{"compound": "transition state of the gas-phase addition MoO2(acac)2 + BH3 → MoH(O)(BH2O)(acac)2", "system": "singlet path, step 2 of 2; acac: acetylacetonate", "method": "ωB97X-D3(BJ)", "B-H distance (bond that the reaction breaks) [Å]": 2.27, "B-H Mayer bond order (bond that the reaction breaks)": 0.03, "Mo-H distance (bond that the reaction forms) [Å]": 1.66, "Mo-H Mayer bond order (bond that the reaction forms)": 0.92, "B-O distance (bond that the reaction forms) [Å]": 1.35, "B-O Mayer bond order (bond that the reaction forms)": 1.18}